DFT results

Ti$_{2}$Ta$_{2}$AlC$_{3}$ MAX phase | r²SCAN | mass density: 8.84 g/cc | cohesive energy: 7.29 eV atom⁻¹ | density of states at the Fermi energy: 0.274 per eV per atom
CsSnI3 in P4/mbm, (310) surface | r2SCAN+rVV10 | surface energy per unit area: 0.19 J m⁻²
Sc$_{13}$S$_{16}$ in R$\bar{3}$m | r²SCAN | bulk modulus B: 69 GPa
HfTa$_{2}$N(001) slab in P4/nmm | r²SCAN | work function φ: 3.00 eV
GeV$_{2}$O$_{6}$(110) slab in P4$_{2}$/mnm, on: anion | r2SCAN+U | adsorption energy of atomic hydrogen on a surface anion: -1.21 eV
LaAlTeO$_{6}$ in P$\bar{3}$1c | HSE06 | net magnetization: 0.00 Bohr magnetons per atom
MgNiCuSn in F-43m, (110) surface | r²SCAN (remark: on (110), nearest to Ni) | H$_{2}$ dissociation barrier starting from the gas-phase molecule at the r2SCAN level: 0.19 eV
YTh$_{3}$C$_{4}$ in R$\bar{3}$m | r²SCAN | modulus of rigidity (G): 58 GPa | E-modulus: 152 GPa
Ta2Ge3 in I4/mmm | r²SCAN | E$_{form}$: -0.03 eV atom⁻¹
Sn$_{2}$TeI$_{2}$ in R$\bar{3}$m | HSE06+D3 | V/N: 35.5 Å3/atom
GdTiNbO6 in Pnc2, elements: metals | r²SCAN | minimum site-exchange energy of two unlike atoms: 0.07 eV
ScCo$_{4}$B$_{4}$ in P2/c | r²SCAN (remark: the magnetic order is undecided) | maximum local magnetic moment: 0.39 Bohr magnetons | magnetization: 0.00 T | magnitude of the spin polarization at the Fermi level: 0.00 % | lowest energy among non-FM spin configurations, referenced to FM: -3 meV per magnetic atom
Mg$_{2}$SeS in Pmmn | evGW0 | theoretical electronic band gap: 4.66 eV
Nb10S18F3 in P3m1 | r2SCAN+rVV10 | bulk modulus B: 31 GPa
In$_{2}$GaN$_{3}$ in Cmc2$_{1}$, v$_{\mathrm{Ga}}^{0}$ center | r²SCAN (remark: unsure) | change in total cell magnetization due to one vacancy: 0.00 Bohr magnetons
Mg$_{10}$ZnO$_{10}$(OH)F in R3m | r2SCAN+rVV10 | electron DOS mass: 0.41 m_e | hole density-of-states effective mass: 2.28 m_e | smallest vertical gap to the next band up among states near the conduction band edge: 1.58 eV | electron effective mass in the lightest direction: 0.35 m_e | abs(E$_{c}$↑ − E$_{c}$↓): 0.00 eV | energy of the next band above the CBM at the same k-point, relative to the CBM: 1.61 eV